First-principles data

We ran rev-vdW-DF2 on an ordered monolayer of the thiol C6HF5S (R-SH → RS* + H*, R = pentafluorophenyl, H* on a surface anion) on unfunctionalized GaN(10-10) (3.04 molecules per nm², 1 per cell) and found that its average number of bonds to the surface is 1 per molecule and its molecule–substrate bond length d(S–Ga) is 2.33 Å.
When an ordered monolayer of the phosphonic acid C2H7O3P (R-PO(OH)2 → RPO3H* + ½ H2, R = ethyl) on adsorbate-free Ta(110) surface (4.35 molecules per nm², 1 per cell) is calculated with rev-vdW-DF2, the average number of bonds to the surface is 2 per molecule and the mean bond length between adsorbate O and surface Ta is 2.13 Å.
We ran rev-vdW-DF2 on an ordered monolayer of the thiol C7H8S (R-SH → RS* + ½ H2, R = benzyl) on adsorbate-free Ir(111) surface (5.24 molecules per nm², 2 per cell) and found that its average number of bonds to the surface is 2.5 per molecule and its mean bond length between adsorbate S and surface Ir is 2.48 Å.
When an ordered monolayer of the carboxylic acid C7HF5O2 (R-COOH → RCOO* + H*, R = pentafluorophenyl, H* on a surface anion) on bare wurtzite ZnO(10-10) (3.98 molecules per nm², 2 per cell) is calculated with rev-vdW-DF2, the average number of bonds to the surface is 1.5 per molecule and the mean bond length between adsorbate O and surface Zn is 1.97 Å.
When an ordered monolayer of the phosphonic acid C6H7O3P (R-PO(OH)2 → RPO3* + H2, R = phenyl) on adsorbate-free Rh(111) surface (3.22 molecules per nm², 1 per cell) is calculated with rev-vdW-DF2, the average number of bonds to the surface is 3 per molecule and the mean bond length between adsorbate O and surface Rh is 2.04 Å.
We ran rev-vdW-DF2 on an ordered monolayer of the thiol C12H10S (R-SH → RS* + ½ H2, R = biphenyl-4-yl) on unfunctionalized RuAl(110) (3.99 molecules per nm², 2 per cell) (remark: r2SCAN+rVV10's magnetism here may be an artefact) and found that its average number of bonds to the surface is 2.5 per molecule, its mean bond length between adsorbate S and surface Ru is 2.31 Å and its molecule–substrate bond length d(S–Al) is 2.70 Å.